Simulation summary

formula	space group	system	functional	remark	result
TiB₂	P6/mmm	AlB2-type structure, in shear on (10-10) along [-12-10], other stresses relaxed	DFT-r2SCAN	-	lowest phonon frequency at 28% shear strain (small-supercell wavevectors, translational modes excluded, negative if imaginary) 4.42 THz
Si₃N₄	P31c	α-Si3N4-type structure, in shear on (0001) along [11-20], other stresses relaxed	DFT-r2SCAN	the indices depend on the axes' setting, which may be turned 180° about c from the usual one	lowest zone-center optical phonon frequency at 35% shear strain (negative if imaginary) 4.78 THz